DFT results

Formula  Space group  Functional  Shortest wavelength at which a waveguide's dispersion is anomalous [nm]
Bi2GeTeO8  P-1, triclinic  MPB, on r²SCAN+rVV10 with the gap of HSE06  589
Lu2Sc2Hf3O12  P-1, triclinic  MPB, on r²SCAN with the gap of HSE06  530